Simulation summary

the gas-phase dissociation YCl2(NEt2)⁺ → YCl2 + NEt2⁺ (rearranged) by ωB97M-V//ωB97X-D3(BJ) (remark: not checked against measurements) -> fragmentation energy at 0 K 1.35 eV
dissociation of gaseous LaCl2(NiPr2)⁺ into LaCl(NiPr2) and Cl⁺ by ωB97M-V//ωB97X-D3(BJ) (remark: not checked against measurements) -> fragmentation energy at 0 K 11.17 eV
the gas-phase dissociation V(NtBu)F3⁻ → V(NtBu)F2⁻ + F by ωB97M-V//ωB97X-D3(BJ) (remark: not checked against measurements) -> fragmentation energy at 0 K 5.26 eV
the gas-phase dissociation MnCp(CO)2(NCMe)⁺ → MnCp(CO)2 + MeCN⁺, NCMe: acetonitrile by ωB97M-V//ωB97X-D3(BJ) (remark: not checked against measurements; the double hybrid and the other functionals disagree; a ground state's spin is unsure) -> fragmentation energy at 0 K 6.96 eV
gas-phase dissociation Cu(thd)2⁺ → Cu(thd)⁺ + thd, thd: 2,2,6,6-tetramethyl-3,5-heptanedionato by ωB97M-V//ωB97X-D3(BJ) (remark: not checked against measurements; a ground state's spin is unsure) -> fragmentation energy at 0 K 3.18 eV
the gas-phase dissociation MoO2H(iPr-amd)⁻ → Mo(O)H(iPr-amd)⁻ + O, iPr-amd: N,N'-diisopropylacetamidinato by ωB97M-V//ωB97X-D3(BJ) (remark: not checked against measurements) -> fragmentation energy at 0 K 6.54 eV
gas-phase dissociation Mg(NEtMe)2⁺ → Mg(NEtMe)⁺ (rearranged) + NEtMe by ωB97M-V//ωB97X-D3(BJ) (remark: not checked against measurements) -> fragmentation energy at 0 K 2.62 eV
gas-phase dissociation Nb(tBu)Cl4⁻ → Nb(tBu)Cl3⁻ (rearranged) + Cl by ωB97M-V//ωB97X-D3(BJ) (remark: not checked against measurements) -> fragmentation energy at 0 K 3.69 eV
the gas-phase dissociation W(CO)5(thf)⁺ → W(CO)4(thf)⁺ + CO, thf: tetrahydrofuran by ωB97M-V//ωB97X-D3(BJ) (remark: not checked against measurements; far from the other functionals) -> fragmentation energy at 0 K 1.46 eV
gas-phase dissociation Zr(OMe)4(PH3)⁺ (in loosely held pieces) → Zr(OMe)4⁺ + PH3 by ωB97M-V//ωB97X-D3(BJ) (remark: not checked against measurements) -> fragmentation energy at 0 K 1.46 eV
the gas-phase dissociation InCl2(NiPr2)⁺ → InCl2 + NiPr2⁺ (rearranged) by ωB97M-V//ωB97X-D3(BJ) (remark: not checked against measurements; the ion is at best metastable) -> fragmentation energy at 0 K -0.54 eV
gas-phase dissociation AsH2(hmds)⁺ → AsH(hmds)⁺ + H, hmds: bis(trimethylsilyl)amido by ωB97M-V//ωB97X-D3(BJ) (remark: not checked against measurements) -> fragmentation energy at 0 K 1.68 eV
gas-phase dissociation Co(tBu-dad)2⁻ → Co(tBu-dad) + tBu-dad⁻, tBu-dad: 1,4-di-tert-butyl-1,4-diazabutadiene by ωB97M-V//ωB97X-D3(BJ) (remark: not checked against measurements; spin-contaminated; a ground state's spin is unsure) -> fragmentation energy at 0 K 3.92 eV
gas-phase dissociation Te(NEt2)(OH)⁻ → Te(OH)⁻ + NEt2 by ωB97M-V//ωB97X-D3(BJ) (remark: not checked against measurements) -> fragmentation energy at 0 K 0.76 eV
the gas-phase dissociation YCl3(PMe3)⁺ → YCl3 + PMe3⁺ by ωB97M-V//ωB97X-D3(BJ) (remark: not checked against measurements) -> fragmentation energy at 0 K 0.58 eV
breakup of free Cr(CO)4(PH3)⁺ into the PH3⁺ fragment ion and its neutral partner Cr(CO)4 by ωB97M-V//ωB97X-D3(BJ) (remark: not checked against measurements; far from the other functionals; the double hybrid and the other functionals disagree; a ground state's spin is unsure) -> fragmentation energy at 0 K 4.39 eV
gas-phase dissociation NiH(dmamp)⁺ → Ni(dmamp) + H⁺, dmamp: 1-dimethylamino-2-methyl-2-propoxo by ωB97M-V//ωB97X-D3(BJ) (remark: not checked against measurements) -> fragmentation energy at 0 K 8.35 eV
gas-phase dissociation Ti(vinyl)(NMe2)3⁺ (rearranged) → Ti(vinyl)(NMe2)2 + NMe2⁺ (rearranged) by ωB97M-V//ωB97X-D3(BJ) (remark: not checked against measurements) -> fragmentation energy at 0 K 1.99 eV
gas-phase dissociation YCp2Br⁻ → YCp2 + Br⁻ by ωB97M-V//ωB97X-D3(BJ) (remark: not checked against measurements) -> fragmentation energy at 0 K 2.18 eV
gas-phase dissociation AsMe2(OtBu)⁺ → AsMe2 + OtBu⁺ (rearranged) by ωB97M-V//ωB97X-D3(BJ) (remark: not checked against measurements) -> fragmentation energy at 0 K 0.99 eV
gas-phase dissociation CoCp(C2Me2)(CO)⁻ (rearranged) → Co(C2Me2)(CO) + Cp⁻, C2Me2: 2-butyne by ωB97M-V//ωB97X-D3(BJ) (remark: not checked against measurements; the double hybrid and the other functionals disagree) -> fragmentation energy at 0 K 2.12 eV
gas-phase dissociation Mo(CO)5(py)⁺ → Mo(CO)5 + pyridine⁺, py: pyridine by ωB97M-V//ωB97X-D3(BJ) (remark: not checked against measurements; far from the other functionals) -> fragmentation energy at 0 K 3.62 eV
gas-phase dissociation WCl5(NMe3)⁺ → WCl5 + NMe3⁺ by ωB97M-V//ωB97X-D3(BJ) (remark: not checked against measurements; far from the other functionals) -> fragmentation energy at 0 K 0.64 eV
unimolecular dissociation pathway La(OAc)3⁻ → OAc⁻ + La(OAc)2 in vacuum by ωB97M-V//ωB97X-D3(BJ) (remark: not checked against measurements; the ion is at best metastable) -> fragmentation energy at 0 K 2.67 eV